First-principles data

* Ba$_{6}$P$_{2}$N in P2$_{1}$/c: r2SCAN+rVV10 avg. Bader charge (Ba) 0.97 e, avg. Bader charge (P) -1.94 e, avg. Bader charge (N) -1.81 e
* Y2Ag2Ga3 in Cmcm: r2SCAN avg. Bader charge (Y) 1.68 e, avg. Bader charge (Ag) -0.66 e, avg. Bader charge (Ga) -0.68 e
* InGaSn$_{2}$S$_{5}$ in Cmc2$_{1}$: r2SCAN+rVV10 avg. Bader charge (In) 1.42 e, avg. Bader charge (Ga) 1.29 e, avg. Bader charge (Sn) 1.09 e, avg. Bader charge (S) -0.98 e
* C$_{10}$H$_{10}$Cl$_{2}$HgN$_{6}$O$_{2}$ in P$\bar{1}$: r2SCAN+rVV10 avg. Bader charge (Hg) 0.96 e, avg. Bader charge (C) 0.76 e, avg. Bader charge (O) -1.25 e, avg. Bader charge (N) -1.30 e, avg. Bader charge (H) 0.28 e, avg. Bader charge (Cl) -0.55 e
* BeP$_{2}$ in C2/c: r2SCAN avg. Bader charge (Be) 1.60 e, avg. Bader charge (P) -0.80 e
* AgPN$_{2}$ in I$\bar{4}$2d: r2SCAN avg. Bader charge (Ag) 0.56 e, avg. Bader charge (P) 3.62 e, avg. Bader charge (N) -2.09 e
* MnGe$_{2}$Te$_{2}$F$_{2}$ in P$\bar{4}$m2: r2SCAN avg. Bader charge (Mn) 0.92 e, avg. Bader charge (Ge) 1.11 e, avg. Bader charge (Te) -0.79 e, avg. Bader charge (F) -0.78 e
* Sr$_{3}$Ag$_{2}$ in R$\bar{3}$: r2SCAN avg. Bader charge (Sr) 1.12 e, avg. Bader charge (Ag) -1.68 e
* CaLa$_{2}$Ru in R$\bar{3}$m: r2SCAN avg. Bader charge (Ca) 0.06 e, avg. Bader charge (La) 0.82 e, avg. Bader charge (Ru) -1.71 e
* C13H18N2O7 in P1: r2SCAN+rVV10 avg. Bader charge (C) 0.67 e, avg. Bader charge (H) 0.12 e, avg. Bader charge (O) -1.18 e, avg. Bader charge (N) -1.32 e
* AgPb$_{5}$Br$_{12}$ in C2/m: r2SCAN+rVV10 avg. Bader charge (Ag) 0.68 e, avg. Bader charge (Pb) 1.18 e, avg. Bader charge (Br) -0.55 e
* C$_{12}$H$_{14}$N$_{2}$O$_{7}$S in P$\bar{1}$: r2SCAN+rVV10 avg. Bader charge (C) 0.30 e, avg. Bader charge (H) 0.35 e, avg. Bader charge (O) -1.31 e, avg. Bader charge (N) -1.33 e, avg. Bader charge (S) 3.37 e
* K$_{6}$MgO$_{4}$ in P6$_{3}$mc: r2SCAN avg. Bader charge (K) 0.77 e, avg. Bader charge (Mg) 1.70 e, avg. Bader charge (O) -1.58 e
* BaCdGeS4 in Fdd2: r2SCAN+rVV10 avg. Bader charge (Ba) 1.54 e, avg. Bader charge (Cd) 0.94 e, avg. Bader charge (Ge) 1.44 e, avg. Bader charge (S) -0.98 e
* Tl$_{2}$Pb(SeO$_{4}$)$_{2}$ in R$\bar{3}$m: r2SCAN+rVV10 avg. Bader charge (Tl) 0.85 e, avg. Bader charge (Pb) 1.54 e, avg. Bader charge (Se) 2.93 e, avg. Bader charge (O) -1.14 e
* GdNi$_{2}$As$_{2}$ in I4/mmm: r2SCAN avg. Bader charge (Gd) 1.60 e, avg. Bader charge (Ni) -0.10 e, avg. Bader charge (As) -0.70 e